Crystal & Space group & System & Functional & low-frequency dielectric constant \\
\hline
LaTeO$_3$F & P$\bar{1}$ & uniaxially strained by -0.5% along [100] & GGA-PBEsol & 9.5 \\